zinc-blende GaAs in F-43m, As on Ga's site next to Sn on Ga's site, charge 0, spin 1/2, about Cs symmetry, nucleus: Ga with 4 As at 2.45 to 2.46 Å, 8.1 Å from the atom with the most spin, mean of 2 alike
functional: HSE06
remark: the isotropic part lacks core polarization
principal value of A(⁶⁹Ga) closest to zero: 41.9 MHz
intermediate-magnitude principal value of the ⁶⁹Ga hyperfine tensor: 42.0 MHz
largest-magnitude principal value of the ⁶⁹Ga hyperfine tensor: 44.5 MHz

monoclinic Ga<sub>2</sub>O<sub>3</sub>, Hf–vacancy complex (Hf<sub>Ga</sub>–V<sub>Ga</sub>), charge 0, spin 1, on the Ga site with 4 O at a mean 1.84 Å and the Ga site with 4 O at a mean 1.84 Å, about C2h symmetry, nucleus: Ga with 6 O at 1.92 to 2.08 Å, 1.98 Å from the atom with the most spin, mean of 4 alike
functional: HSE06
remark: the isotropic part lacks core polarization
principal value of A(⁶⁹Ga) closest to zero: -41.3 MHz
intermediate-magnitude principal value of the ⁶⁹Ga hyperfine tensor: -41.5 MHz
largest-magnitude principal value of the ⁶⁹Ga hyperfine tensor: -42.2 MHz